formula, symmetry, system, theory, remark, result
beta1-Ni3Si, -, "Sb-for-Si substitution (Sb_Si), 1 in every 8 substituted", MS-B86bl, -, mean density of states in a window of roughly ±0.4 eV centred on E_F 0.580 states/eV per atom
monoclinic UAg2Tl2Se4, "C2/m, #12", "(010) face, 8.3 Å slab", BEEF-vdW, -, calculated bandgap 0.00 eV
tetragonal Ca2Cu4GeAs3, "P-4m2, #115", -, r2SCAN meta-GGA, -, lattice constant a 4.100 angstrom; unit-cell parameter c 10.36 angstrom; crystal density 6.023 g/cm3; average nearest-neighbor distance 2.562 angstrom; average bond length from Ge to its 4 closest atoms 2.488 angstrom
orthorhombic Pt8In2P, "Cmmm, #65", "Ga-for-In substitution (Ga_In), 1 in every 6 substituted", HSE06 hybrid DFT, -, mean density of states in a window of roughly ±0.4 eV centred on E_F 0.367 states/eV per atom
YMnPdSi2, -, "(100)-oriented film, thickness t ≈ 8 Å", DFT (PBEsol), -, mean density of states in a window of roughly ±0.2 eV centred on E_F 0.865 states/eV per atom; spin polarisation of the electronic states near the Fermi level -17.87 %; largest local spin magnetic moment μ_spin 3.070 μ_B
Rb3NaW2O8, P-3m1, "Mo substituting for W, 1 in 6", vdW-DF-cx, doubtful: it includes the strain energy of another functional's geometry, energy of substitution 0.57 eV
tetragonal Ba2IrO4, "I4/mmm, #139", "(100) face, 4.0 Å slab", HSE03, doubtful: it includes the strain energy of another functional's geometry, E_surf 0.74 J/m²
trigonal Hf4CN3, "P-3m1, #164", -, MACE-MPA-0 (machine-learned potential), -, frequency of the lowest Γ-point optical mode (negative values denote imaginary frequencies) 77.66 cm-1
Fe5Si3, P63/mcm, -, PBEsol+DMFT, -, highest long-lived on-site d-electron moment in the paramagnetic (PM) phase 1.066 μ_B; max. instantaneous d moment 1.992 μ_B
tetragonal RuAl2, "I4/mmm, #139", -, PBEsol+DMFT, -, highest long-lived on-site d-electron moment in the paramagnetic (PM) phase 0.074 μ_B; max. instantaneous d moment 1.382 μ_B
CdZn4S2Te3, R3m, "(11-20) surface, 4.2 Å film", DFT (PBEsol), -, valence band maximum below the vacuum level 5.63 eV
orthorhombic Ti4InAg5Al6, "Fmmm, #69", -, MACE-MPA-0 (machine-learned potential), -, bulk modulus B_0 103 GPa
tetragonal PdTeI, "P4_2/mmc, #131", -, DFT-LDA, doubtful, mean density of states in a window of roughly ±0.4 eV centred on E_F 0.425 states/eV per atom
Sc5AsSe4, Immm, "(100) surface, 5.7 Å film", rev-vdW-DF2, -, E_vac − E_F 3.47 eV
orthorhombic ZrPdIn2, "Cmcm, #63", "(110) face, 8.1 Å slab", r2SCAN meta-GGA, -, E_surf 1.47 J/m²
HfZrB4, P6/mmm, "Ti substituting for Zr, 1 in 4", r2SCAN meta-GGA, -, energy of substitution 0.22 eV
tetragonal Au9AgIn2, "P4/mmm, #123", "neutral Au vacancy (V_Au) (site 3 of 4), 24-atom supercell, referenced to the pure elements", SG4, doubtful: it includes the strain energy of another functional's geometry, formation energy 0.69 eV
monoclinic Mg6Cd9Bi2Se13, "Cm, #8", middle dopant pair, r2SCAN meta-GGA, -, lattice constant a 13.89 angstrom; lattice parameter b 13.13 angstrom; unit-cell parameter c 10.39 angstrom; shortest Bi–Bi distance 6.125 angstrom
monoclinic Hg2Zn2STe3, "Cm, #8", "(010) face, 8.7 Å slab", HSE12, doubtful: it includes the strain energy of another functional's geometry, E_surf 0.15 J/m²
monoclinic CuAsF5, "C2/c, #15", -, HSE06+D3, not the ground state, lattice constant a 7.063 angstrom; lattice parameter b 7.879 angstrom; unit-cell parameter c 7.248 angstrom; crystal density 3.951 g/cm3; average nearest-neighbor distance 1.843 angstrom; β angle of the conventional unit cell 103.3 °
hexagonal CrRhAs, "P-62m, #189", "(10-10) face, 11.1 Å slab", r2SCAN meta-GGA, not the ground state, magnetic moment 1.33 μB per atom
Au12ZnCu3, Im-3m, -, DFT (PBEsol), -, mean density of states in a window of roughly ±0.4 eV centred on E_F 0.282 states/eV per atom; formation energy referenced to the Pm-3m phases of Au3Cu and Au3Zn -3.312 meV atom⁻¹
triclinic Cu4Zn2Si2TeSe7, "P1, #1", closely spaced dopants, r2SCAN meta-GGA, "doubtful: the cells may differ in a second way, such as a distortion that only some of them made, so their differences needn't come from the stated change", calculated largest E_g near the Fermi energy 0.799 eV; calculated HOMO-LUMO gap 0.799 eV
Y2SiSe, I41/amd, "(001) surface, 8.6 Å film", r2SCAN meta-GGA, -, mean density of states in a window of roughly ±0.2 eV centred on E_F 0.112 states/eV per atom